Simulation summary

Task: estimate the rVV10 result for a neutral S vacancy (4-fold site) in CdSn2S3 (Imm2) (30-atom cell, from the pure elements).
Answer: defect formation enthalpy ΔH_f 2.2 eV

Task: estimate the OFR2 result for neutral interstitial Pb in PbSn₄Te₅ (C2/m) (30-atom simulation cell, with respect to the elemental phases) (remark: doubtful: it includes the strain energy of another functional's geometry).
Answer: defect formation enthalpy ΔH_f 1.5 eV

Task: estimate the r2SCAN result for the (101) AuCa₄Pt surface (P4/mmm) (12.1 Å thick film).
Answer: density of states N(E) averaged over approximately E_F ± 0.2 eV 0.332 states/eV per atom

Task: estimate the PBEsol result for the (112̄0) Ga₂Ru₃V₃ surface (R3m) (8.4 Å thick film).
Answer: density of states N(E) averaged over approximately E_F ± 0.2 eV 0.837 states/eV per atom

Task: estimate the r2SCAN result for a W-for-Nb substitution in C₄Nb₂TaV (P4/mmm) (1 out of 8) (remark: doubtful: the cells may differ in a second way, such as a distortion that only some of them made, so their differences needn't come from the stated change).
Answer: density of states N(E) averaged over approximately E_F ± 0.4 eV 0.432 states/eV per atom

Task: estimate the HSE06 result for a neutral Ni vacancy (site 3 of 3) in Ni₃Si (I4/mmm) (Ni-rich limit, 32-atom supercell) (remark: doubtful: it includes the strain energy of another functional's geometry).
Answer: defect formation enthalpy ΔH_f 0.7 eV

Task: estimate the PBEsol result for Zr2Ge (P-62m).
Answer: E_form -0.8 eV/atom

Q: What does r2SCAN give for RuRh3Co2 (P3m1)?
A: The computed E_g is 0.0 eV.